Calculated properties

TiS (titanium monosulphide) [P6̄m2, #187] by PBEsol → N(E) within ~0.4 eV of EF 0.318 states/eV per atom
rock-salt SnTe [Fm-3m], W substituting for Sn, 1 in 16 by HLE17 → net spin magnetization integrated over the cell 3.991 Bohr magnetons, maximum local spin moment 2.839 Bohr magnetons